First-principles data

Compound; System; Method; Remark; Quadrupole coupling C_Q of ¹⁷O [MHz]
amorphous In-Ga-Zn oxide (In:Ga:Zn = 1:1:2); "O atom (bonded to 1 In, 1 Ga and 2 Zn; 2.59 Å from the defect) at interstitial H (charge -1; as a hydroxyl; nearest metals Zn at 2.2 Å, In at 2.4 Å, Zn at 2.4 Å, Zn at 2.7 Å and Zn at 3.0 Å)"; HSE06 on r2SCAN geometries; "such values missed their lab check; a learned potential made the glass; it may ionize in a larger cell; metals trap two of the electrons, and in HSE06 such forms are almost never as stable as charge +1"; 3.80